formula & symmetry & case & theory & result \\
\hline
tetragonal BaCrCl4 & I4/mcm, #140 & element: Cr & PBEsol+U+V & mean Hubbard parameter U from linear-response calculations 5.86 eV; metal–ligand Hubbard ⟨V⟩ (LR) 0.49 eV; d-state share of the valence band edge calculated with PBEsol+U+V 4 % \\
CaMgC & Pnma & - & r2SCAN & theoretical density 2.30 g/cm^3; energy of cohesion 3.61 eV per atom \\